Formula & Symmetry & Case & Method & Remark & d(Mo–Si) of the most stretched bond at tensile strain ε = 12.5% [Å] & d(Mo–Si) of the most stretched bond at tensile strain ε = 15% [Å] & d(Mo–Si) of the most stretched bond at tensile strain ε = 17.5% [Å] & d(Mo–Si) of the most stretched bond at tensile strain ε = 20% [Å] & d(Mo–Si) of the most stretched bond at tensile strain ε = 22.5% [Å] & d(Mo–Si) of the most stretched bond at tensile strain ε = 25% [Å] \\
\hline
MoSi2 & I4/mmm & C11b structure, in tension along [110], other stresses relaxed & r2SCAN & past the first instability in r2SCAN & 2.847 & 2.897 & 2.948 & 3.000 & 3.051 & 3.102 \\